| Formula | System | Theory | Remark | Co 2p3/2 binding energy (referenced to the Fermi level, calibrated to one measured line) [eV] |
|---|---|---|---|---|
| clean (0001) surface of cobalt | surface Co atom (bonded to 9 Co, and to Cl of the adsorbate; 0.1 Å above the adsorbate-free surface's top heavy atom; one of 4 alike) beside reacted WOCl4 (split into Cl3OW (on Co) and Cl (on Co)), coverage 1.19 per nm² | r2SCAN ΔSCF on r2SCAN+rVV10 geometries | its lab check passed, but had no case like this; its calibration, in a metal, may not carry over; other products may be lower; about the mean of a spin-split line | 778.28 |